First-principles data

crystal  symmetry  method  result
Co1 F4 Fr1 O2 Ta1  C2  r2SCAN+U  hole effective mass perpendicular to the bc plane 5.3 m₀
Br1 N1 Zn2  Pna21  r2SCAN meta-GGA  hole effective mass along the a axis 0.72 m₀; b-axis hole mass m_h,b 1.4 m₀; effective hole mass along the crystallographic c axis 30 m₀
C16H28N10NiO10  P-1  r2SCAN+rVV10  hole effective mass m_h* at 2° from [001] 32 m₀
Sb4 Si1 Te7  P-3m1  r2SCAN+rVV10  m* of holes parallel to the (001) plane 0.059 m₀; effective hole mass along the crystallographic c axis 0.49 m₀
Np1 O8 P2 Rb3  C2/m  r2SCAN meta-GGA  b-axis hole mass m_h,b 3.9 m₀
C4H2O4Pb  P21/c  r2SCAN+rVV10  effective hole mass along a direction tilted 3° from the normal to the b–c plane 3.5 m₀; hole effective mass m_h* at 3° from [001] 5.8 m₀; b-axis hole mass m_h,b 10 m₀
Cs2 Eu1 I4  I4/mmm  r2SCAN+rVV10  m* of holes parallel to the (001) plane 21 m₀
Rb2PuO2Cl4  C2/m  r2SCAN+rVV10  b-axis hole mass m_h,b 1.5 m₀; effective hole mass along a direction tilted 40° from the normal to the b–c plane 5.8 m₀
Ba1 I1 Sb1 Sr1  R3m  r2SCAN+rVV10  m* of holes parallel to the (001) plane 2.8 m₀; effective hole mass along the crystallographic c axis 27 m₀
C14H15NO4  C2/c  r2SCAN+rVV10  b-axis hole mass m_h,b 0.93 m₀; hole effective mass m_h* at 2° from [001] 28 m₀
Rb2K3AtO6  C2/m  r2SCAN meta-GGA  effective hole mass 12° away from the [10−1] direction 5.3 m₀; effective hole mass 12° away from the [101] direction 16 m₀; b-axis hole mass m_h,b 47 m₀
Ag1 O6 U1 V1  P21/c  r2SCAN meta-GGA  hole effective mass at 5° from the a axis 5.0 m₀; b-axis hole mass m_h,b 14 m₀; m_h* (5° from c*) 15 m₀
Ba3CeMn2O9  P-3m1  r2SCAN+U  m* of holes parallel to the (001) plane 2.5 m₀; effective hole mass along the crystallographic c axis 6.5 m₀
Fe1 Ir1 O6 Zn1  P-31c  r2SCAN+U  m* of holes parallel to the (001) plane 2.3 m₀; effective hole mass along the crystallographic c axis 3.1 m₀
Dy1 F1 Mo1 O4  P21/c  r2SCAN meta-GGA  effective hole mass 20° away from the [101] direction 2.2 m₀; b-axis hole mass m_h,b 2.8 m₀; effective hole mass 5° away from the [10−1] direction 24 m₀
H6 In1 Ir1  C2  r2SCAN+rVV10  hole effective mass at 4° from the a axis 0.28 m₀; b-axis hole mass m_h,b 0.92 m₀; m_h* (4° from c*) 1.6 m₀
At1 Cl4 K5  R-3m  r2SCAN+rVV10  m* of holes parallel to the (001) plane 1.2 m₀
O8 P2 Pb1 Ru1  C2/m  r2SCAN meta-GGA  effective hole mass along the crystallographic c axis 1.3 m₀; b-axis hole mass m_h,b 3.9 m₀; hole effective mass perpendicular to the bc plane 29 m₀
Ga2 Ge1 O5  Cmcm  r2SCAN meta-GGA  hole effective mass along the a axis 0.99 m₀; effective hole mass along the crystallographic c axis 1.5 m₀; b-axis hole mass m_h,b 4.2 m₀
TlCoCrF6  Cm  r2SCAN+U  b-axis hole mass m_h,b 10 m₀; m_h* (23° from c*) 20 m₀
Ba1 Cl2 Hg2 O2  P4/mbm  r2SCAN meta-GGA  m* of holes parallel to the (001) plane 1.6 m₀; effective hole mass along the crystallographic c axis 0.72 m₀
Fe1 Li4 O6 Zr1  C2  r2SCAN+U  m_h* (16° from c*) 1.7 m₀; b-axis hole mass m_h,b 1.8 m₀; hole effective mass at 16° from the a axis 31 m₀
Ho2 I2 Si1  R-3m  r2SCAN+rVV10  m* of holes parallel to the (001) plane 0.57 m₀; effective hole mass along the crystallographic c axis 8.8 m₀
TlYV2O8  I-4m2  r2SCAN meta-GGA  m* of holes parallel to the (001) plane 3.7 m₀; effective hole mass along the crystallographic c axis 6.2 m₀